* Ru(10-10) with 1.1×10¹⁴ cm⁻² Cl adsorbed on the terrace, etch step *RuO2 + *Cl → RuO2Cl(g) (the Ru is an adatom, and takes Cl from the terrace), periodic surface cell, 0.92 nm² in area: r2SCAN+rVV10 (remark: not checked against measurements; r2SCAN+rVV10's magnetism here may be an artefact; the open-shell product is less sure) E_rxn to the isolated products 7.20 eV, product desorption energy 6.74 eV
* dissociation of adsorbed O2 into 2 O adatoms on Ir(211) at a Cp coverage of 1.6 nm⁻², slab area 1.82 × 10⁻¹⁴ cm² per cell: optB88-vdW//rev-vdW-DF2 (remark: not checked against measurements) ΔE of reaction with adsorbates at infinite separation -2.63 eV
* reaction Ru(Me-amd)(CO)2* → Ru(CO)2* + Me-amd* on Al/Ru-terminated RuAl(110), Me-amd: N,N'-dimethylacetamidinate: r2SCAN+rVV10//rev-vdW-DF2 (remark: this method puts whole depositions too far uphill; the slab's lower magnetic state isn't used) ΔE of reaction with adsorbates at infinite separation -0.05 eV